Formula; Case; Method; Remark; Result
surface formed when 4.7 F atoms per nm² are added to clean Ge(100) with p(2×2) dimer buckling; recoil ejection of GeF from the surface, kick along the outward normal to the group GeF as a whole, which has 3 Ge-Ge bonds to the surface and whose Ge lies 1.64 Å below the highest atom, 1.28 nm² cell at 0 K; r2SCAN+rVV10 on r2SCAN geometries; the same calculation in r2SCAN missed its lab check on differences between elements' cohesive energies; E_removal (neutral GeF to infinite separation, unrelaxed) 4.92 eV
low-cristobalite SiO2(101) with 4.9 single silanol groups per nm², then 1.2 HCl per nm² added; recoil ejection of H2O from the surface, kick along the outward normal to the group H2O as a whole, which has 1 O-Si bond to the surface and whose O lies 1.40 Å below the highest atom, 1.63 nm² cell at 0 K; RPBE on r2SCAN geometries; not checked against measurements; E_removal (neutral H2O to infinite separation, unrelaxed) 5.14 eV
initially bare β-Si3N4(10-10), then modified (added HF: 0.8 per nm²); recoil ejection of SiF from the surface, kick along the outward normal to the group SiF as a whole, which has 3 Si-N bonds to the surface and whose Si lies 1.58 Å below the highest atom, 1.32 nm² cell at 0 K; PBEsol on r2SCAN geometries; not checked against measurements; E_removal (neutral SiF to infinite separation, unrelaxed) 12.33 eV
H/Cu(111) at a coverage of 18.2 atoms/nm²; recoil ejection of CuH from the surface, kick along the outward normal to the group CuH as a whole with ligands that it shared with its neighbours, which has 9 Cu-Cu, 2 Cu-H and 2 H-Cu bonds to the surface and whose Cu lies 0.85 Å below the highest atom, 0.66 nm² cell at 0 K; PBEsol on r2SCAN geometries; the same calculation in r2SCAN missed its lab check on differences between elements' cohesive energies; E_removal (neutral CuH to infinite separation, unrelaxed) 5.10 eV
aminated m-HfO2(001) surface, with 3.8 nm⁻² bridging NH2 and 3.8 nm⁻² bridging OH; recoil ejection of Hf(NH2) from the surface, kick along the outward normal to the group Hf(NH2) as a whole with ligands that it shared with its neighbours, which has 5 Hf-O and 1 N-Hf bonds to the surface and whose Hf lies 2.15 Å below the highest atom, 1.06 nm² cell at 0 K; RPBE on r2SCAN geometries; not checked against measurements; E_removal (neutral Hf(NH2) to infinite separation, unrelaxed) 17.55 eV
O/W(110) at a coverage of 4.7 atoms/nm²; recoil ejection of WO2 from the surface, kick along the outward normal to the group WO2 as a whole with ligands that it shared with its neighbours, which has 10 W-W and 4 O-W bonds to the surface and whose W lies 1.15 Å below the highest atom, 0.85 nm² cell at 0 K; PBEsol on r2SCAN geometries; the same calculation in r2SCAN missed its lab check on differences between elements' cohesive energies; E_removal (neutral WO2 to infinite separation, unrelaxed) 16.93 eV
bare Cu2O(111) surface; recoil ejection of O from the surface, kick along the outward normal to the O atom, which has 4 O-Cu bonds to the surface and lies 1.14 Å below the highest atom, 1.24 nm² cell at 0 K; r²SCAN; not checked against measurements; unrelaxed binding energy of O (cost of removal as a neutral atom, all atoms fixed) 6.71 eV
monoclinic ZrO2(-111), initially bare, with O replaced by 2 Cl at 3.0 per nm²; recoil ejection of ZrCl from the surface, kick along the outward normal to the group ZrCl as a whole with ligands that it shared with its neighbours, which has 4 Zr-O, 1 Zr-Cl and 1 Cl-Zr bonds to the surface and whose Zr lies 2.35 Å below the highest atom, 1.33 nm² cell at 0 K; PBEsol on r2SCAN geometries; not checked against measurements; E_removal (neutral ZrCl to infinite separation, unrelaxed) 19.08 eV
H-terminated Si(111) (initially one H per surface Si) with 0.9 H atoms per nm² replaced by Br; recoil ejection of SiBr from the surface, kick along the outward normal to the group SiBr as a whole, which has 3 Si-Si bonds to the surface and whose Si lies 2.26 Å below the highest atom, 1.15 nm² cell at 0 K; r²SCAN; this method missed its lab check on differences between elements' cohesive energies; E_removal (neutral SiBr to infinite separation, unrelaxed) 6.31 eV
initially clean TiN(100) with 8.4 O atoms added per nm²; recoil ejection of TiO from the surface, kick along the outward normal to the group TiO as a whole with ligands that it shared with its neighbours, which has 1 Ti-N, 3 Ti-O and 1 O-Ti bonds to the surface and whose Ti lies 0.25 Å below the highest atom, 0.71 nm² cell at 0 K; r2SCAN+rVV10 on r2SCAN geometries; not checked against measurements; E_removal (neutral TiO to infinite separation, unrelaxed) 16.01 eV
Mo(110), with half a layer of O in threefold hollows (2×1), then modified (added F: 3.6 per nm²); recoil ejection of F from the surface, kick along the outward normal to the F atom, which has 3 F-Mo bonds to the surface and is outermost, 1.12 nm² cell at 0 K; r2SCAN+rVV10 on r2SCAN geometries; the same calculation in r2SCAN missed its lab check on differences between elements' cohesive energies; unrelaxed binding energy of F (cost of removal as a neutral atom, all atoms fixed) 5.06 eV
clean Pt(111) surface; recoil ejection of Pt from the surface, kick along the outward normal to the Pt atom, which has 9 Pt-Pt bonds to the surface and is outermost, 0.80 nm² cell at 0 K; RPBE on r2SCAN geometries; the same calculation in r2SCAN missed its lab check on differences between elements' cohesive energies; unrelaxed binding energy of Pt (cost of removal as a neutral atom, all atoms fixed) 5.87 eV
rearranged form of fluorinated wurtzite ZnO(10-10), with F; recoil ejection of O from the surface, kick along the outward normal to the O atom, which has 3 O-Zn bonds to the surface and lies 1.73 Å below the highest atom, 1.34 nm² cell at 0 K; PBEsol on r2SCAN geometries; not checked against measurements; unrelaxed binding energy of O (cost of removal as a neutral atom, all atoms fixed) 6.89 eV
hydroxylated α-Al2O3(1-102), with 4.1 terminal OH and 4.1 bridging OH per nm²; recoil ejection of Al(OH) from the surface, kick along the outward normal to the group Al(OH) as a whole, which has 5 Al-O bonds to the surface and whose Al lies 2.26 Å below the highest atom, 1.22 nm² cell at 0 K; HSE06 on r2SCAN geometries; not checked against measurements; E_removal (neutral Al(OH) to infinite separation, unrelaxed) 12.54 eV
initially bare diamond(100), with symmetric dimers (2×1), then modified (added F: 7.9 per nm²); recoil ejection of F from the surface, kick along the outward normal to the F atom, which has 1 F-C bond to the surface and is outermost, 1.01 nm² cell at 0 K; r²SCAN; this method missed its lab check on differences between elements' cohesive energies; unrelaxed binding energy of F (cost of removal as a neutral atom, all atoms fixed) 5.01 eV